{"formula": "C15 HfNi2", "sg": "Fd-3m", "xc": "PBEsol", "remark": "doubtful", "bulk modulus K [GPa]": 197}
{"formula": "YScInN3", "sg": "I4mm", "case": "biaxially strained by +2% in the (100) plane", "xc": "r²SCAN", "calculated energy band gap [eV]": 1.0}
{"formula": "boron nitride", "sg": "P-6m2", "xc": "GFN1-xTB (tight binding)", "frequency of the lowest Γ-point optical mode (negative values denote imaginary frequencies) [cm^-1]": 10.74}
{"formula": "ordered InAs0.5Sb0.5", "sg": "P-4m2", "xc": "PET-MAD-S 1.6 (machine-learned potential)", "E_form [eV/atom]": -0.3}
{"formula": "GeSSe", "case": "2D sheet, in-plane ε_xx = ε_yy = -1.5%", "xc": "PBEsol", "remark": "doubtful: the k-mesh, or the interpolation on it, may be too coarse; without LO-TO splitting", "highest-frequency Γ mode without LO–TO splitting [cm^-1]": 365}
{"formula": "rock-salt ScAs", "sg": "Fm-3m", "xc": "PBE", "remark": "without LO-TO splitting", "highest-frequency Γ mode without LO–TO splitting [cm^-1]": 233}
{"formula": "CrFeZnAl", "sg": "P4mm", "xc": "SCAN", "net magnetic moment μ [μB per atom]": 1.3}
{"formula": "ZrGe3O8", "sg": "C222", "xc": "rigid-ion Morse (force field)", "atomic volume [Å³ per atom]": 11}
{"formula": "Al2GeSiO7", "sg": "Cm", "case": "biaxially strained by -1.5% in the (001) plane", "xc": "PBEsol", "E_strained − E_unstrained [meV/atom]": 4.533, "mean in-plane stress (negative in compression) [GPa]": -4.414}
{"formula": "zirconium nitride chloride", "case": "2D sheet, ε_yy = +1.5%, other strain components zero, y in-plane and ⊥ shortest lattice vector", "xc": "PBE0@PBE", "calculated direct gap E_g,dir [eV]": 4.036}
{"formula": "Cd4Zn2S3Se3", "sg": "P3m1", "xc": "Stillinger-Weber (force field)", "atomic volume [Å³ per atom]": 25}
{"formula": "TiNbN2", "sg": "P4/mmm", "case": "under uniaxial strain of -1.6% in the [001] direction", "xc": "SCAN", "E_strained − E_unstrained [meV/atom]": 4.663, "stress along the uniaxial loading direction (positive for tension) [GPa]": -10.40}